* NaCaBr3Cl2 [Pnma, #62]: r2SCAN formation energy per atom -1.64 eV per atom
* ordered Zr0.5Ti0.5 [P-6m2, #187]: r2SCAN formation energy per atom 0.10 eV per atom